DFT results

Compound; System; Functional; Result
gaseous InF3(C2H4)⁺; doublet, rearranged, cation of: (ethylene)trifluoroindium; ωB97X-D3(BJ); "minimum In-F distance 1.882 Å; minimum In-C distance 2.609 Å"
gaseous InF3(thf)⁻; doublet, in loosely held pieces, anion of: trifluoro(tetrahydrofuran)indium; ωB97X-D3(BJ); "minimum In-F distance 2.024 Å; internuclear separation R(In–O) 5.246 Å"